Computed values

Within HSEsol, CsTmO2 (R-3m, No. 166) is found to have a calculated band gap of 0.00 eV.

Mg2Zn3Te2O3 (P1, No. 1) was studied in PBEsol, where its direction-averaged hole mass mh (harmonic mean) equals 1.144 m_0.

Within HSE06+BSE, C6H14O5 (C2, No. 5) (3 GPa) is found to have a lowest direct exciton binding energy of 1.696 eV, a lowest bright exciton energy of 6.369 eV and a n_BSE(589 nm) of 1.655.

Within PBEsol, Ti3WCu2 (P4/mmm, No. 123) is found to have an atomic volume of 14.6 A^3/atom.

Within SevenNet-0 (machine-learned potential), Nb8Cu (I4/mmm, No. 139) is found to have a lowest zone-centre optic mode frequency (negative when imaginary) of 63.77 cm^-1.

Within r2SCAN, MgTiRh4Zn2 (I-4m2) is found to have an atomic volume of 13.8 A^3/atom.

Within PBEsol+DMFT, RuCo3Ag (R3m, No. 160) (8 GPa) is found to have a largest paramagnetic-state d-shell local moment at long times of 1.054 Bohr magnetons, a highest instantaneous on-site magnetic moment of the d electrons of 1.692 Bohr magnetons and a mass enhancement m*/m of 2.419.

HfTi3O8 (Cm, No. 8) ((100) plane strained biaxially by +2%) was studied in r2SCAN, where its atomic volume equals 12.2 A^3/atom.

triniobium aluminide (Nb3Al) (P4/mmm, No. 123) was studied in PBEsol (remark: doubtful), where its average Fermi velocity equals 3.491 10⁵ m/s.

AgAlFBr3 (P1, No. 1) was studied in PET-MAD-S 1.6 (machine-learned potential), where its shear modulus (VRH average) equals 3.65 GPa, its Young's modulus (Voigt–Reuss–Hill average) equals 9.36 GPa, its νH equals 0.281, its longitudinal sound velocity vl (polycrystalline) equals 1.836 km/s, its transverse elastic wave velocity in the polycrystal equals 1.013 km/s and its ΘD (elastic) equals 107.4 K.

SnZn5Se5Te (P3m1) was studied in PBEsol, where its atomic volume equals 23.9 A^3/atom.

Ag3GeF7 (R3m, No. 160) (uniaxial [11-20] strain of -1.5%) was studied in PBEsol (remark: doubtful), where its direction-averaged hole mass mh (harmonic mean) equals 4.565 m_0.

ZrIn3 (I4/mmm, No. 139) was studied in LDA, where its atomic volume equals 20.9 A^3/atom.

Within SevenNet-l3i5 (machine-learned potential), MnAl2TiO6 (R3) (-1% biaxial strain in the (0001) plane) (remark: not the ground state) is found to have an atomic volume of 9.7 A^3/atom.

Al5P2AsSb2 (Imm2, No. 44) was studied in r2SCAN+D3(BJ), where its atomic volume equals 24.0 A^3/atom.

NbMo2Ge2Si4 (Fmm2, No. 42) was studied in WC+SOC, where its calculated band gap equals 0.00 eV.

copper titanate (CuTiO3) (Pnma, No. 62) was studied in HSE06, where its calculated band gap equals 2.51 eV.

ZrTi3N4 (Cmmm, No. 65) was studied in MACE-MPA-0 (machine-learned potential), where its atomic volume equals 10.3 A^3/atom.

cubic antiperovskite Ca3GeO (Pm-3m) was studied in PBEsol, where its longitudinal sound velocity vl (polycrystalline) equals 6.285 km/s, its transverse elastic wave velocity in the polycrystal equals 3.955 km/s and its ΘD (elastic) equals 473.4 K.

rock-salt VN (Fm-3m) (at 8 GPa) was studied in HSE06, where its calculated band gap equals 0.00 eV. Experimentally, VN (NaCl type, Fm-3m) at ambient pressure has a band gap of 0 eV (a metal, no gap).

Within r2SCAN, CaCu6As2 (P4/mmm, No. 123) is found to have a ρ of 6.898 g/cm³, an average nearest-neighbor distance of 2.510 Å, a unit-cell parameter a of 4.024 Å, a lattice constant c of 8.491 Å and a ⟨dNN⟩ (Ca site, 16-fold coordination) of 3.313 Å.

Pb2Cr3As2O2 (I-4m2, No. 119) ((001) plane strained biaxially by -1%) was studied in PBEsol, where its atomic volume equals 16.5 A^3/atom.

Within r2SCAN, Cr3Te4 (R-3, No. 148) is found to have an atomic volume of 23.1 A^3/atom.

Within LDA, Ir7Sn (Fm-3m) is found to have a bulk modulus B of 354 GPa.